When a substitutional Y atom ($\mathrm{Y_{Li}}$) (site 1 of 2) in 9R Li (R-3m) (1 in 48) is calculated with SevenNet-l3i5 (machine-learned potential), the substitution energy is 0.88 eV.
We ran PET-OMat-S (machine-learned potential) on Sn substituting for Al (site 1 of 2) in Hg3Al2S6 (R3) (1 in 6) and found that its substitution energy is 2.09 eV.
We ran LDA on Bi substituting for Ge in Sn2GeSTe2 (P3m1) (1 in 4) (remark: doubtful: it includes the strain energy of another functional's geometry) and found that its substitution energy is 0.38 eV.
When La substituting for Y (next to 4 Mg and 8 Y) in MgY2 (R32) (1 in 16) is calculated with PBEsol, the substitution energy is 0.01 eV.
We ran r2SCAN on Cd substituting for Bi in Bi2Al4O9 (Pbam) (1 in 4) and found that its substitution energy is 2.53 eV.
We ran PET-OMat-S (machine-learned potential) on substitutional Ge on the P site ($\mathrm{Ge_{P}}$) (site 2 of 2) in Na$_3$BP$_2$ (P2$_1$/c) (1 in 8) and found that its substitution energy is 1.94 eV.
We ran PBEsol on Ti substituting for Hf in HfNbC2 (P4/mmm) (1 in 8) and found that its substitution energy is 0.17 eV.
When substitutional Pb on the Al site ($\mathrm{Pb_{Al}}$) in V$_2$AlC MAX phase (P6$_3$/mmc) (1 in 8) is calculated with PBE, the substitution energy is 1.68 eV.
When Si substituting for W in HfWO4 (Cmmm) (1 in 4) is calculated with r2SCAN (remark: doubtful: it includes the strain energy of another functional's geometry), the substitution energy is -3.37 eV.
When substitutional Rb on the Ba site ($\mathrm{Rb_{Ba}}$) in ordered Ba$_{0.5}$Ca$_{0.5}$Al$_4$ (Cmmm) (1 in 4) is calculated with WC (remark: doubtful: it includes the strain energy of another functional's geometry), the substitution energy is 1.71 eV.
We ran PBEsol on substitutional Si on the B site ($\mathrm{Si_{B}}$) in BP (I-4m2) (under +1.5% of biaxial strain in the (001) plane, 1 in 16) (remark: doubtful: it includes the strain energy of another functional's geometry) and found that its substitution energy is 1.87 eV.
When Sb substituting for Ge (site 1 of 2) in GeSe2 (Fdd2) (1 in 12) is calculated with PBE (remark: doubtful: it includes the strain energy of another functional's geometry), the substitution energy is 0.71 eV.
We ran PBE on substitutional Mn on the Ni site ($\mathrm{Mn_{Ni}}$) in V$_3$Co$_2$NiSi$_3$ (vanadium cobalt nickel silicide) (P3m1) (1 in 4) and found that its substitution energy is -0.28 eV.
We ran LDA on substitutional Mo on the Ta site ($\mathrm{Mo_{Ta}}$) in TiTaNbC$_3$ (titanium tantalum niobium carbide) (P3m1) (1 in 4) and found that its substitution energy is 1.46 eV.
When substitutional Ge on the Si site ($\mathrm{Ge_{Si}}$) in ZnSnSi$_2$O$_7$ (C2) (1 in 6) is calculated with PET-OMat-S+D3(BJ) (machine-learned potential), the substitution energy is 3.46 eV.
We ran PET-MAD-S 1.6 (machine-learned potential) on substitutional Ti on the Nb site ($\mathrm{Ti_{Nb}}$) in ordered ZrTa$_{0.5}$Nb$_{0.5}$N$_2$ (Pmm2) (1 in 4) and found that its substitution energy is -1.00 eV.
We ran RPBE+D3 on substitutional Sb on the Zn site ($\mathrm{Sb_{Zn}}$) (site 1 of 4) in ordered Cd$_{0.2}$Zn$_{0.8}$S$_{0.2}$Se$_{0.8}$ (Cm) (1 in 12) (remark: doubtful: it includes the strain energy of another functional's geometry) and found that its substitution energy is 2.38 eV.
When substitutional Al on the Ga site ($\mathrm{Al_{Ga}}$) (site 2 of 2) in YGa$_2$N$_3$ (yttrium gallium nitride) (P3m1) (1 in 8) is calculated with WC (remark: doubtful: it includes the strain energy of another functional's geometry), the substitution energy is -1.66 eV.
When substitutional As on the Se site ($\mathrm{As_{Se}}$) (site 2 of 2) in ordered Cd$_{0.2}$Zn$_{0.8}$S$_{0.6}$Se$_{0.4}$ (Cm) (1 in 6) is calculated with PET-OMat-S (machine-learned potential), the substitution energy is 1.86 eV.
We ran PBEsol on substitutional Cl on the O site ($\mathrm{Cl_{O}}$) (site 1 of 3) in Ta$_2$O$_5$ (tantalum oxide) (Pbam) (1 in 20) and found that its substitution energy is 3.40 eV.
When Cd substituting for Li (9-fold site) in hexagonal Li3Sb (P63/mmc) (1 in 18) is calculated with SevenNet-0 (machine-learned potential), the substitution energy is 0.79 eV.
We ran PBE on substitutional Al on the Si site ($\mathrm{Al_{Si}}$) in ordered BeSi$_{0.5}$Ge$_{0.5}$As$_2$ (I-4) (1 in 5) and found that its substitution energy is -0.07 eV.
When substitutional N on the C site ($\mathrm{N_{C}}$) (site 4 of 5) in SiC (P3m1) (1 in 20) is calculated with PBE (remark: doubtful: it includes the strain energy of another functional's geometry), the substitution energy is -0.01 eV.
When Bi substituting for Ge (next to 1 Ge and 3 Sn) in SnGeSi (P3m1) (1 in 8) is calculated with r²SCAN+SOC (remark: doubtful: it includes the strain energy of another functional's geometry), the substitution energy is 1.29 eV.